formula, space group, system, functional, remark, result
GaN(10-10) (clean surface), -, "surface Ga atom (bonded to 3 N, and to N of the adsorbate; level with the adsorbate-free surface's top heavy atom; Ga-N 1.86 to 2.00 Å, Ga-adsorbate N 2.15 Å) beside the adsorbed product of the step NH3 → NH2* + H* (NH3 dissociates at a bond to H), θ = 1.01 nm⁻²", PBEsol ΔSCF on r2SCAN+rVV10 geometries, "its lab check passed, but had no case like this; its calibration, in a metal, may not carry over; the product may have lower forms", "Ga 2p3/2 binding energy (referenced to the vacuum level of the adsorbate-free surface, calibrated to one measured line) 1121.79 eV"
amorphous In-Ga oxide (In:Ga = 2:1), -, "O atom (neighbours Ga at 1.80 Å (which has 4 O), Ga at 1.81 Å (4 O); 1.99 Å from the defect) at an O vacancy (charge 0; the missing O was bonded to 2 In and 1 Ga; nearest metals In at 1.7 Å, In at 1.7 Å, Ga at 2.6 Å, Ga at 3.1 Å and Ga at 3.3 Å), 1 eV broadening, energy scale calibrated to ZnO's measured peak", r2SCAN with half a core hole, not checked against measurements; a learned potential made the glass; it may ionize in a larger cell, oxygen K-edge photoabsorption cross section at peak 1 of 3 1.02 Mb; O K-edge absorption cross section at the 2nd of 3 peaks 1.09 Mb; O K-edge XANES peak cross-section (peak 3 of 3) 0.55 Mb
H-covered Ge(111), -, "reaction GeH3SiH3(g) + H* → GeH3* + SiH4(g) (exchange with a surface group; the molecule's Ge atom gives one of its own H atoms to the leaving group, and takes the surface's) at a surface Ge atom, 1.25 nm² cell", ωB97M-V//r2SCAN+rVV10, not checked against measurements, "barrier height referenced to the adsorbed state 1.61 eV; ETS − E(separated reactants) 1.33 eV; energy barrier of the reverse surface reaction, from adsorbed products 1.97 eV; overall reaction barrier, maximum energy rise from any state to a subsequent state, including product desorption 1.61 eV"
single Zr atom adsorbed on clean AlN(10-10), -, -, r2SCAN+rVV10, this method missed its lab check on barriers; the program warned about an electronic state; assumes that the spin changes freely along the path, hopping barrier along the easiest diffusion direction 0.930 eV
a-Si3N4 with 4.3 NH2/nm² and 4.3 NH/nm², -, "etch step (*N)SiF3 + HF(g) + NH3(g) → *NH + NH3(g) + SiF4(g) (HF breaking the last Si-N back bond, with NH3 as the proton's relay; once the site has reacted with 2 HF), Si site, reactant r(Si-F) = 1.57, 1.58, 1.59 Å and r(Si-N) = 1.68 Å, rupture of the 1.68 Å bond, A_cell = 1.16 nm²", HSE06-D3(BJ)//r2SCAN+rVV10, "one patch of a glass that a learned potential made; one site of one small amorphous model; the reference surface relaxed to a lower form; the surface is metastable, as it has a lower form", "theoretical pre-reaction bandgap of the thin slab with surface states 4.88 eV; highest occupied orbital energy of the initial slab on the absolute vacuum scale -5.74 eV; E_LUMO (slab, before reaction, vs. vacuum) -0.86 eV"
bare Cu(100), -, "ordered monolayer of the alkyne C12H5F17 (R-C≡CH → RCC* + ½ H2, R = 1H,1H,2H,2H-perfluorodecyl), 3.16 molecules per nm², 1 per cell", r2SCAN+rVV10 on rev-vdW-DF2 geometries, not checked against measurements, energy change per molecule on reaction of the gas with the uncoated surface (negative if energy is released) -2.31 eV; bare-surface work function Φ0 4.66 eV
F-43m CdTe host with phosphorus incorporated at 3.12% of the tellurium lattice positions (4.5×10²⁰ cm⁻³), -, "periodically repeated neutral impurity, at the pure host's r2SCAN+rVV10 lattice constants, SOC not included", DFT (r2SCAN), not checked against measurements, "VBM energy of the doped crystal relative to the pristine VBM, after alignment at the host cores 0.049 eV; Bloch spectral weight of the VB edge 97 %; P character at the top of the valence band 3.8 %; shift of the conduction band minimum on doping, referenced to the host atomic cores 0.020 eV; unfolded spectral weight of the conduction band minimum 100 %; P character of the CBM 1.7 %"
monoclinic hafnium oxide, "P2_1/c, monoclinic", "zirconium–sulfur complex (ZrHf–SO), charge 0, on the O site with 3 Hf at 2.04 to 2.14 Å, atom: Zr with 6 O at 2.04 to 2.28 Å and 1 S at 2.55 Å, part of the defect", DFT (r2SCAN), -, ground-state Bader charge of Zr 2.59 e